one excess Ag atom in amorphous Si-rich silicon nitride (SiN) hydrogenated to 13 at.% H (charge state 0, averaged over cells) was studied in r2SCAN meta-GGA (remark: not checked against measurements; the glass is a bond-switching model; the guest binds to a flaw of the glass in some cells; a lower path may be missing), where its barrier to migrate 10 Å from its lowest site equals 1.78 eV.

Within r2SCAN ΔSCF on r2SCAN+rVV10 geometries, a surface Ti atom (bonded to 5 N, and to N of the adsorbate; 0.1 Å below the adsorbate-free surface's top heavy atom; one of 2 alike) beside the adsorbed product of the step Zr(NEtMe)4 → Zr(NEtMe)3* + NEtMe* on clean (100)-oriented TiN surface (surface concentration Γ = 0.86 nm⁻²) (remark: its lab check passed, but had no case like this; its calibration, in a metal, may not carry over; the product may have lower forms) is found to have a core-level Ti 2p3/2 binding energy (from the Fermi level, calibrated to one measured line) of 454.68 eV.